First-principles data

| compound | symmetry | system | theory | remark | bulk modulus [GPa] |
|---|---|---|---|---|---|
| Gd3Co2Zn | P4/mmm | - | PBEsol | doubtful | 77 |
| Hf2CrZn | P4/mmm | on the lattice of Ti2CrZn | PBEsol | - | 248 |
| Ba2AlSnP | P21/m | - | PET-OMat-S (machine-learned potential) | - | 27 |
| PuAl2 | Cmmm | - | PET-OMat-S (machine-learned potential) | doubtful: it relaxed to a cell whose proportions differ from the given one's by over 8% | 61 |
| Co4VGe | Pmc21 | - | PET-OMat-S (machine-learned potential) | - | 193 |
| V2MoSi2 | P4/mbm | - | r2SCAN | - | 213 |
| NbPt3 | Pm-3m | on the lattice of NbIr3 | PBEsol+D3(BJ) | - | 382 |
| YPdAl5 | P4/mmm | - | PBEsol | - | 96 |
| HfTi3Sn2 | P-3m1 | P-3m1 order with 43% unlike pairs | PET-MAD-S 1.6 (machine-learned potential) | - | 118 |
| CsTiS2 | R3m | - | PBEsol | - | 53 |
| V2Ni3Pd3 | Fmmm | on the lattice of V2Pd3Au3 | PBEsol | - | 64 |
| MgAsF5 | Immm | - | AM05 | doubtful: the cell is unstable against strain in DFT | 60 |
| IrCo2AgAl4 | R-3m | - | MACE-MPA-0 (machine-learned potential) | - | 163 |
| Ag7Ni3 | C2/m | - | EAM (force field) | - | 111 |
| TiMnSe4 | C2/m | - | rVV10 | - | 34 |
| BeZn4Se4Te | R3m | - | MACE-MPA-0+D3(BJ) (machine-learned potential) | - | 66 |
| Nb4AlC2 | R-3m | - | PBEsol | - | 198 |
| SrBi2S4 | R-3m | - | r2SCAN+D3(BJ) | - | 38 |
| MnPbSb2O8 | Cmmm | - | SevenNet-l3i5 (machine-learned potential) | - | 137 |
| TaZrSe2 | P63/mmc | - | HISS | - | 102 |
| Ti6RhPd | Pm-3 | - | MACE-MPA-0 (machine-learned potential) | - | 144 |
| CsAcTe2 | P63/mmc | - | HSE06 | - | 23 |
| MgAt2 | P-3m1 | - | HSE06+D3 | - | 13 |
| Ti2SnSiO8 | Imm2 | - | SevenNet-0+D3(BJ) (machine-learned potential) | - | 220 |
| CaY2GaO | P4/mmm | - | MACE-MPA-0 (machine-learned potential) | - | 74 |
| GdInS2 | R-3m | - | MACE-MPA-0 (machine-learned potential) | - | 33 |
| ZnB2GeN4 | I-42m | - | PET-OMat-S (machine-learned potential) | - | 245 |
| V2InN | P63/mmc | - | SevenNet-0 (machine-learned potential) | - | 114 |
| AuPbAs | P213 | - | HSE06 | - | 70 |
| Fe4GaAl5 | P4/mmm | spins ferromagnetic | PBEsol | - | 148 |
| In2GaP2As | Cm | - | PET-MAD-S 1.6 (machine-learned potential) | - | 65 |
| cubic UNi2Sn | - | - | r2SCAN | - | 157 |